Simulation summary

orthorhombic AgInSe2 [Pna21, #33], (010) surface, thickness t = 17.1 Å | HSE06 | electron affinity (EA) 4.57 eV
L12 TiAl3 [Pm-3m, #221], Ni_Ti center, 25% Ni-doped | r2SCAN | a 3.957 Å | mean dopant-site bond length (CN = 12) 2.852 Å | lattice volume change on a per-atom basis 0.043 %
monoclinic Zr2CoSi2 [C2/m, #12] | HSE12s | electronic DOS in a window of about ±0.2 eV centered on the Fermi energy 0.484 states/eV per atom
SrMg5In6 [Cmmm], (010) surface, 14.2 Å film | PET-OMat-S (machine-learned potential) | surface energy γ 0.55 J m⁻²
cubic Cs2KNiF6 [Fm-3m, #225], Rb_Cs center, 1/8 substitution | r2SCAN | substitution energy -0.28 eV
tetragonal Ti2Pt9Ge [P4/mmm, #123], V_Ti^× center, 24-atom supercell | PBEsol | electronic DOS in a window of about ±0.4 eV centered on the Fermi energy 0.541 states/eV per atom
monoclinic CsH6AsC2Se2 [C2/c, #15], V_Cs^× center, 48-atom supercell | HSE06 | calculated maximum gap around the Fermi energy 3.143 eV | cell spin magnetic moment 1 μ_B
monoclinic MgAgF4 [P21/c, #14] | r2SCAN | electronic DOS in a window of about ±0.4 eV centered on the Fermi energy 0.296 states/eV per atom
InNbO3, two-dimensional crystal | r2SCAN | electron affinity (EA) 3.18 eV
Na2LaSbTe2S2 [P2/m] | r2SCAN+D3(BJ)-ATM | volume 28.7 A^3/atom
triclinic Au3Ge2 [P-1, #2], (100) surface, thickness t = 14.7 Å | PBEsol | mean NN distance 2.577 Å | film thickness measured between the outermost atomic centers 13.61 Å | minimum distance between any two atoms 2.530 Å
Cs2TaClBr5 [I4mm], Te substituting for Cl, 1 in 4 | r2SCAN+D3(BJ)-ATM | substitution energy 1.60 eV